Calculated properties

At the PBEsol level, δ′-NbN (space group P63/mmc) (+1.6% uniaxial strain along [0001]) shows a mean transverse strain of -0.331 %.

At the PBEsol level, rhombohedral ordered Sc0.6Al0.4N (space group R-3m, No. 166) (ε_[0001] = -1.5%, uniaxial) shows a mean transverse strain of 0.260 %.

At the PBEsol level, rhombohedral ordered CdSe0.5Te0.5 (space group R-3m, No. 166) (ε_[0001] = -1.2%, uniaxial) shows a mean transverse strain of 0.404 %.

At the PBEsol level, BIBO (BIBO) (ε_[001] = -2.4%, uniaxial) shows a mean transverse strain of -0.207 %.

At the PBEsol level, trigonal ordered In0.25Ga0.625Al0.125P (space group P3m1, No. 156) (ε_[1-100] = +3%, uniaxial) shows a mean transverse strain of -0.670 %.

According to PBEsol, hexagonal CInV2 (space group P6_3/mmc, No. 194) (ε_[1-100] = +1.5%, uniaxial) has a mean transverse strain of -0.343 %.

According to r2SCAN, trigonal ordered W0.375Mo0.625N (space group P-3m1, No. 164) (ε_[1-100] = -1%, uniaxial) has a mean transverse strain of 0.249 %.

According to PBE, rhombohedral C5Ti4W (space group R-3m, No. 166) (ε_[0001] = +1.2%, uniaxial) has a mean transverse strain of -0.258 %.

According to PBEsol, tetragonal O8PbSiZr2 (space group I-4m2, No. 119) (ε_[001] = +2.4%, uniaxial) has a mean transverse strain of -0.802 %.

At the PBEsol level, hexagonal GaInO3 (space group P6_3/mmc, No. 194) (ε_[0001] = +3%, uniaxial) shows a mean transverse strain of -0.847 %.

At the LDA level, trigonal ordered Mg0.5Cd0.5Te (space group P3m1, No. 156) (ε_[11-20] = -1.5%, uniaxial) shows a mean transverse strain of 0.517 %.

At the PBEsol level, hexagonal zinc monosulfide (space group P6_3mc, No. 186) (ε_[0001] = +1.5%, uniaxial) shows a mean transverse strain of -0.335 %.